{"formula": "RbLuYSbO6", "sg": "C2", "xc": "r²SCAN0", "electronic permittivity": 2.98, "lowest optical vibration at Γ [cm⁻¹]": 34, "highest vibration at Γ, with the longitudinal shift [cm⁻¹]": 763}